DFT results

thermal ALD of PtSi on Si-terminated PtSi(011) (axes b < a < c) from Pt(MeCp)(CH3)3, then SiCl4, then H2, doses: 10 Pa for 2 s then 100 Pa for 10 s then 100 Pa for 10 s, with 5 s purges | a mean-field microkinetic model on rev-vdW-DF2 (worse than guessing on published processes) (remark: this model missed its lab check; growth from the precursor alone may be false; the model has no sink for the precursor's carbon, so any that stays limits growth; saturation is unsure, as dense layers rebuild the surface; no growth of PtSi, with solid SiC favoured; that may be false, as this functional puts deposition too far uphill) | net Pt growth per cycle (100 °C): 0.00 atoms/nm² | net Si growth per cycle (100 °C): 0.00 atoms/nm²